Simulation summary

Formula	Symmetry	Case	experiment	Theory	Remark	Result
rhombohedral ordered Si0.75Ge0.25O2	R-3	(0001) in-plane biaxial strain of +1.5%	-	rev-vdW-DF2	-	hole mass (harmonic mean over directions) 1.363 m_e
LaLuAl2O6	R32	+2.4% biaxial strain in the (0001) plane	-	r2SCAN	-	hole mass (harmonic mean over directions) 0.945 m_e; mean in-plane stress, positive in tension 11.05 GPa
monoclinic Cs2Y2S3O	Pm	-	-	PBE	doubtful	hole mass (harmonic mean over directions) 0.695 m_e
rhombohedral ordered Al1.5Ga0.5Se3	R3	-	-	PBEsol	-	hole mass (harmonic mean over directions) 0.472 m_e
AlGa3N4	P3m1	-2.25% uniaxial strain along [11-20], other dimensions held	-	PBE	-	hole mass (harmonic mean over directions) 0.534 m_e
SnO	-	sheet	-	r2SCAN	doubtful	hole mass (harmonic mean over directions) 5.411 m_e
trigonal GaAlBN3	P3m1	external pressure of 10 GPa	-	mBJ	doubtful	hole mass (harmonic mean over directions) 0.673 m_e
orthorhombic ZnInAlO4	Imma	-1.5% axial strain in the [010] direction	-	r2SCAN	doubtful	hole mass (harmonic mean over directions) 1.383 m_e
hexagonal SrSnO3	P63mc	-	-	r2SCAN	-	hole mass (harmonic mean over directions) 2.015 m_e
rhombohedral PbCdS2	R3m	external pressure of 2 GPa	-	PW91	-	hole mass (harmonic mean over directions) 0.880 m_e
rhombohedral Al6MoO12	R-3	under +2.25% shear between [11-20] and [1-100]	-	SCAN	doubtful	hole mass (harmonic mean over directions) 1.011 m_e
wurtzite CdS	-	-	hole mass = 0.81 m_e (300 K)	LDA	-	hole mass (harmonic mean over directions) 0.275 m_e
orthorhombic Pb3SnTi2O9	Pmm2	-	-	r2SCAN	doubtful	hole mass (harmonic mean over directions) 0.579 m_e
monoclinic ordered Sc0.625Al0.125In0.25N	P2	-	-	PBE	-	hole mass (harmonic mean over directions) 0.510 m_e
rhombohedral ordered Hf0.2Zr0.8O2	R-3m	external pressure of 5 GPa	-	r2SCAN	-	hole mass (harmonic mean over directions) 0.715 m_e
SnGeSSe	Pmc21	-	-	LDA	-	hole mass (harmonic mean over directions) 0.450 m_e
W3MoSe8	Imm2	-0.5% biaxial strain in the (001) plane	-	GFN1-xTB (tight binding)	-	hole mass (harmonic mean over directions) 0.728 m_e; energy relative to the unstrained cell 0.382 meV/atom; mean in-plane stress, positive in tension -0.654 GPa
Hf8O13	R-3	+1.6% biaxial strain in the (10-10) plane	-	PBEsol	doubtful	hole mass (harmonic mean over directions) 0.770 m_e
BaCaZr2O6	Pmm2	-	-	PBEsol	doubtful	hole mass (harmonic mean over directions) 1.866 m_e
Dion–Jacobson layered perovskite CsLaNb2O7	-	-	-	PBE	doubtful	hole mass (harmonic mean over directions) 1.556 m_e
monoclinic Ba2LaNbO6	C2/m	(010) in-plane biaxial strain of -2.4%	-	PBEsol	-	hole mass (harmonic mean over directions) 1.328 m_e; energy relative to the unstrained cell 14.04 meV/atom; mean in-plane stress, positive in tension -6.141 GPa
orthorhombic SrPbZrTiO6	Pmm2	-	-	PBEsol	-	hole mass (harmonic mean over directions) 0.553 m_e; shear modulus (Hill average) 38.62 GPa; Young's modulus (Hill average) 105.1 GPa
MgZn3O4	P3m1	+0.8% biaxial strain in the (0001) plane	-	PBEsol	-	hole mass (harmonic mean over directions) 0.615 m_e; energy relative to the unstrained cell 0.935 meV/atom; mean in-plane stress, positive in tension 1.676 GPa
SnSiO4	P21/c	-1% uniaxial strain along [100]	-	PBEsol	-	hole mass (harmonic mean over directions) 1.419 m_e; energy relative to the unstrained cell 0.849 meV/atom; uniaxial stress, positive in tension -2.484 GPa